Stillinger-Weber (force field) predicts that CdZn3SeTe3 in Amm2 (remark: without LO-TO splitting) has a top zone-centre optical mode of 297 1/cm.